Mg2TeSe (space group P4/mmm) (1 + 1 superlattice) was studied in RPA@r2SCAN, where its ΔEf equals -1.23 eV atom⁻¹.
Within r²SCAN, MnCr2CuN (space group P4/mmm, tetragonal) is found to have a ΔEf of -0.11 eV atom⁻¹.
Within AM05, Au2SrSnCl6 (space group R-3) (remark: doubtful: it includes the strain energy of another functional's geometry) is found to have a ΔEf of -0.94 eV atom⁻¹.
SrPb3Se4 (space group Cmmm, orthorhombic) was studied in LDA, where its ΔEf equals -0.92 eV atom⁻¹.
Nb2MoAl (space group P42/mmc) was studied in r²SCAN, where its ΔEf equals -0.24 eV atom⁻¹.
Cd4SeS2Te (space group Cm, monoclinic) was studied in r²SCAN, where its ΔEf equals -0.71 eV atom⁻¹.
Within WC, BaSrSi8O18 (space group P312, trigonal) (remark: doubtful: it includes the strain energy of another functional's geometry) is found to have a ΔEf of -2.92 eV atom⁻¹.
Within optB86b-vdW, SrTa2S4O2 (space group C2, monoclinic) is found to have a ΔEf of -1.96 eV atom⁻¹.